An In atom (bonded to 5 O at 2.05 to 2.23 Å and 1 F at 2.20 Å; bonded to the added F; 2.6 Å into the amorphous InGaZnO4 from the interface) at an O vacancy with added F (charge +1; 3.5 Å into the amorphous InGaZnO4 from the interface) in a stack of amorphous SiO2 on amorphous InGaZnO4 (model 2) was studied in HSE06 (remark: one small model of the interface), where its ground-state IAO charge of In equals 1.28 e.